Computed values

compound	space group	functional	remark	result
Rb₃Ce₂ThSe₆	C2/m, No. 12	r2SCAN+rVV10	-	absolute local spin moment on Ce including SOC 1.13 μB
Co₄SnS₈	F4̄3m, No. 216	DFT (r2SCAN)	-	band-gap shift per unit pressure 1.4 meV/GPa; calculated derivative of the band gap with respect to ln V -0.12 eV; calculated logarithmic volume derivative of the minimum direct bandgap -1.18 eV; bulk modulus 82.0 GPa
CaYbAt4	P2/m	r2SCAN+rVV10	-	occupation n_5d per Yb atom 1.5; Yb 5d-band center vs. VBM (occupied states) -6.42 eV; occupation n_4f per Yb atom 14; Yb 4f-band center vs. VBM (occupied states) -0.07 eV; occupation n_6p per At atom 5.4; At 6p-band center vs. VBM (occupied states) -4.04 eV
Sc6AuGa3	P21/m	DFT (r2SCAN)	-	mean atoms-in-molecules (AIM) basin volume for Sc 13.0 Å³; mean atoms-in-molecules (AIM) basin volume for Au 35.4 Å³; mean atoms-in-molecules (AIM) basin volume for Ga 29.8 Å³
La₃Mg₂Zn	P4/mmm, No. 123	DFT (r2SCAN)	metallic, and in good metals electrons carry most of the heat	K/μ 1.91; speed of sound (longitudinal) 3.63 km s⁻¹; transverse wave speed c_T 2.01 km s⁻¹; v_m 2.24 km s⁻¹; Debye temperature T_D 216 K; minimum lattice thermal conductivity 0.44 W/m·K
Zr₃Ni₄Sb₄	I4̄2m, No. 121	DFT (r2SCAN)	-	compression modulus 117 GPa
TiNi9Ge2	P4/mmm	DFT (r2SCAN)	-	ħω_p 2.05 eV; r.m.s. Fermi speed 1.94 ×10⁵ m/s; ρλ 26.7 ×10⁻¹⁶ Ω m²; minimum unscreened plasma frequency 1.99 eV; ω_p,max 2.08 eV; electrical resistivity times electron mean free path (ρ·λ) for transport along the best axis 26.2 ×10⁻¹⁶ Ω m²
SrLaMnN₄	P2₁/m, No. 11	DFT (r2SCAN)	-	V_zz at the Sr nucleus 5.90 ×10²¹ V/m²; EFG asymmetry parameter η at the Sr site 0.90; magnitude of the Sr quadrupole coupling constant 43.5 MHz; highest pure quadrupole resonance frequency of strontium 6.75 MHz; V_zz at the La nucleus -11.9 ×10²¹ V/m²; EFG asymmetry parameter η at the La site 0.80
C₁₆H₃₂CuN₁₄O₆	P1̄, No. 2	r2SCAN+rVV10	-	mean atoms-in-molecules (AIM) basin volume for Cu 10.5 Å³; mean atoms-in-molecules (AIM) basin volume for C 7.5 Å³; mean atoms-in-molecules (AIM) basin volume for O 18.7 Å³; mean atoms-in-molecules (AIM) basin volume for N 12.5 Å³; mean atoms-in-molecules (AIM) basin volume for H 5.0 Å³
Ba₂PtGa	P2₁/m, No. 11	DFT (r2SCAN)	-	minimum Pt–Ga interatomic distance 2.53 Å; minimum Ba–Pt interatomic distance 3.26 Å
YCu₄Al	Cmmm, No. 65	DFT (r2SCAN)	-	real permittivity ε′ at 633 nm -11; absorptive part ε_2 of the complex permittivity for 633 nm light 7.5
BaSrZn₂O₂Se₂	P3m1, No. 156	DFT (r2SCAN)	-	occupation n_4p per Se atom 5.3; Se 4p-band center vs. VBM (occupied states) -1.80 eV
CaMg₃Zn₃	P6₃/m, No. 176	DFT (r2SCAN)	-	maximum ρλ over the transport axes 17.2 ×10⁻¹⁶ Ω m²
Sb2OSeS	C2/m	hybrid DFT (HSE06)	-	calculated VBM–CBM gap 1.62 eV
Ir₃Te₄Se₂	C2/m, No. 12	DFT (r2SCAN)	-	minimum Ir–Se interatomic distance 2.56 Å; minimum Ir–Te interatomic distance 2.60 Å
Sr₂AuGa₄Ge₃	P4̄m2, No. 115	DFT (r2SCAN)	-	Fermi-level density of states 0.31 per eV per atom
C₆H₁₄O₂S₂	P1̄, No. 2	r2SCAN+rVV10	-	electron effective mass m* 2.50 m_0
Au₄GaGe	P2/m, No. 10	DFT (r2SCAN)	-	interband contribution to ε_2 at 0.5 eV 115; interband contribution to ε_2 at 0.75 eV 75; interband contribution to ε_2 at 1 eV 49; interband contribution to ε_2 at 1.25 eV 37; interband contribution to ε_2 at 1.5 eV 26; interband contribution to ε_2 at 2 eV 20
Na₃ReCl₇	Cm, No. 8	r2SCAN+rVV10 shifted to the HSE06 gap	-	direct optical absorption onset E_onset at 1 μm⁻¹ 3.30 eV; calculated onset energy in excess of the band gap E_g 0.12 eV; direct optical absorption onset E_onset at 10 μm⁻¹ 3.35 eV; optical absorption coefficient for vertical transitions at a wavelength of 589 nm 0.00 per μm; ideal solar cell efficiency η (thickness L = 0.5 μm, direct absorption) 1.2 %
Fr₂NaCeI₆	Fm3̄m, No. 225	r2SCAN+U	-	V_zz at the Fr nucleus 0.00 ×10²¹ V/m²; V_zz at the Na nucleus 0.00 ×10²¹ V/m²; V_zz at the Ce nucleus 0.00 ×10²¹ V/m²; V_zz at the I nucleus 10.5 ×10²¹ V/m²; EFG asymmetry parameter η at the I site 0.00; magnitude of the I quadrupole coupling constant 175 MHz
CaYAg₂	P4/mmm, No. 123	DFT (r2SCAN)	-	interband contribution to ε_2 at 0.5 eV 58; interband contribution to ε_2 at 0.75 eV 44; interband contribution to ε_2 at 1 eV 13; interband contribution to ε_2 at 1.25 eV 10; interband contribution to ε_2 at 1.5 eV 6.5; interband contribution to ε_2 at 2 eV 4.8
ErPdAs	Pnma, No. 62	DFT (r2SCAN)	-	interband contribution to ε_2 at 3 eV 15; interband contribution to ε_2 at 5 eV 8.6
HfTi₂Ir₃	P4/mmm, No. 123	DFT (r2SCAN)	-	unscreened plasma energy of the conduction electrons 4.08 eV; minimum unscreened plasma energy over polarizations 2.92 eV; lowest volume plasmon energy E_p 13.84 eV; α_s (opaque sample) 43 %; visible light transmission (VLT) through a 10 nm film 15 %; spectral width of the hyperbolic regime 0.00 eV
HfZr₂P	Cmcm, No. 63	DFT (r2SCAN)	-	interband ε_2 averaged over 800–2500 nm 27